DFT results

Ir(111)-(2×2) with 0.25 ML of O in fcc sites, C atom (in CH3; bonded to 3 H, and to O of the surface) of reacted AlMeCl2 (split into AlCl2 (on Ir and O) and CH3 (on O)), θ = 0.98 nm⁻² by r2SCAN+rVV10 (remark: other products may be lower) -> d(C–H) 1.09 Å, bond length between adsorbate C and surface O 1.43 Å, vertical offset Δz from the highest non-H atom of the pre-adsorption surface 1.8 Å
am-SiO₂ with a surface OH concentration of 4.1 per nm², C atom (in a molecule with no bond to the surface; bonded to H, N and C; one of 2 alike) of intact adsorbed pyridine, θ = 0.69 nm⁻² by r2SCAN+rVV10 (remark: one small patch, and a learned potential made the glass; the surface is metastable, as it has a lower form) -> d(C–H) 1.08 Å, d(C–N) 1.34 Å, d_C-C 1.39 Å, vertical offset Δz from the highest non-H atom of the pre-adsorption surface -0.6 Å
O-precovered Ru(0001) (0.25 ML, hcp sites, 2×2), C atom (bonded to H, 2 C and Hf; one of 5 alike) of intact adsorbed HfCp(NMe2)3, θ = 0.99 nm⁻² by r2SCAN+rVV10 -> d(C–H) 1.08 Å, min. C-C bond distance 1.41 Å, longest C–C bond length 1.42 Å, d(C–Hf) 2.57 Å, vertical offset Δz from the highest non-H atom of the pre-adsorption surface 2.7 Å
pristine p(2×2)-reconstructed Si(100) with buckled dimers, C atom (in CH3; bonded to 3 H, and to Si of the surface) of reacted SiMe3(OMe) (split into C3H9OSi (on Si) and CH3 (on Si)), θ = 0.85 nm⁻² by r2SCAN+rVV10 (remark: other products may be lower) -> d(C–H) 1.09 Å, bond length between adsorbate C and surface Si 1.88 Å, vertical offset Δz from the highest non-H atom of the pre-adsorption surface 1.5 Å
am-Al₂O₃ with a surface OH concentration of 7.2 per nm², C atom (bonded to H, O and 2 C) of intact adsorbed AlMe2(OiPr), θ = 0.90 nm⁻² by r2SCAN+rVV10 (remark: one small patch, and a learned potential made the glass; the surface is metastable, as it has a lower form; a bond of the surface opens) -> d(C–H) 1.09 Å, d(C–O) 1.46 Å, d_C-C 1.52 Å, vertical offset Δz from the highest non-H atom of the pre-adsorption surface 1.0 Å
clean (110) surface of molybdenum, C atom (bonded to H, 2 C and Co; one of 5 alike) of intact adsorbed CoCp2, θ = 0.89 nm⁻² by r2SCAN+rVV10 (remark: partly dissociated, with a bond stretched by over 18%) -> d(C–H) 1.08 Å, min. C-C bond distance 1.42 Å, longest C–C bond length 1.47 Å, d(C–Co) 2.14 Å, vertical offset Δz from the highest non-H atom of the pre-adsorption surface 2.8 Å
clean (111) surface of rhodium, C atom (in CH3In; bonded to 3 H and In) of reacted InMe3 (split into CH3In (on Rh) and 2 × CH3 (on Rh)), θ = 1.01 nm⁻² by r2SCAN+rVV10 (remark: other products may be lower) -> d(C–H) 1.09 Å, d(C–In) 2.15 Å, vertical offset Δz from the highest non-H atom of the pre-adsorption surface 4.3 Å
amorphous Si₃N₄ slab terminated by NH₂ (4.3 nm⁻²) and NH (4.3 nm⁻²), C atom (in C7H6O; bonded to H, O and C, and to N of the surface) of reacted benzaldehyde (inserted into a surface Si-N bond), θ = 0.86 nm⁻² by r2SCAN+rVV10 (remark: one small patch, and a learned potential made the glass; the surface is metastable, as it has a lower form; other products may be lower) -> d(C–H) 1.10 Å, d(C–O) 1.41 Å, d_C-C 1.51 Å, bond length between adsorbate C and surface N 1.47 Å, vertical offset Δz from the highest non-H atom of the pre-adsorption surface -0.7 Å
clean RuAl(110), C atom (bonded to H, 2 C and Ru, and to Ru of the surface; one of 2 alike) of intact adsorbed (benzene)(1,3-cyclohexadiene)ruthenium, θ = 1.00 nm⁻² by r2SCAN+rVV10 (remark: partly dissociated, with a bond stretched by over 18%; at best metastable, as a reacted form is lower) -> d(C–H) 1.19 Å, min. C-C bond distance 1.43 Å, longest C–C bond length 1.46 Å, d(C–Ru) 2.10 Å, bond length between adsorbate C and surface Ru 2.24 Å, vertical offset Δz from the highest non-H atom of the pre-adsorption surface 2.3 Å
am-HfO₂ with a surface OH concentration of 6.7 per nm², C atom (bonded to 3 H and O) of intact adsorbed SiMe3(OMe), θ = 0.84 nm⁻² by r2SCAN+rVV10 (remark: one small patch, and a learned potential made the glass) -> d(C–H) 1.09 Å, d(C–O) 1.44 Å, vertical offset Δz from the highest non-H atom of the pre-adsorption surface -1.2 Å
surface-hydroxylated anatase TiO₂(001) (4.7 OH_t/nm²), C atom (in C6H18N3Ti; bonded to 3 H and N; one of 6 alike) of the adsorbed product of the step O-H* + Ti(NMe2)4 → O-Ti(NMe2)3* + HNMe2, θ = 0.78 nm⁻² by r2SCAN+rVV10 (remark: the real surface's full reconstruction is left out; the product may have lower forms) -> d(C–H) 1.10 Å, d(C–N) 1.45 Å, vertical offset Δz from the highest non-H atom of the pre-adsorption surface 2.5 Å